PbCd5S6 in R3, #146 / PBEsol+D3(BJ) / E_form: -0.61 eV/atom
NaGaI4 in I-4, #82 / MACE-MPA-0 (machine-learned potential) / elastic stiffness c44: 2.97 GPa / Hill-averaged Poisson ratio: 0.294 / polycrystalline P-wave velocity: 1.270 km/s / isotropic aggregate V_S: 0.686 km/s / Θ_D (elastic): 61.84 K
GdSnN in P4/nmm, #129, at p = 0.5 GPa / r2SCAN (remark: without LO-TO splitting) / ω_max(Γ): 529 cm^-1
Mn6N in P-31m, #162, (0001) biaxial strain, ε = +0.8% / HSE06 / volume: 9.6 Å^3/atom
Ga4AlAs2N3 in P1, #1 / LDA (remark: doubtful) / orientationally averaged effective hole mass (harmonic average): 0.264 m0
CdWN2 in P63mc, #186 / PBEsol (remark: without LO-TO splitting) / ω_max(Γ): 733 cm^-1
MgNi2Ga in P4/mmm, #123 / PBEsol / Θ_D (elastic): 397.1 K
Mg2PbSiAs4 in I-4 / rVV10 (remark: doubtful: it includes the strain energy of another functional's geometry) / E_form: -0.21 eV/atom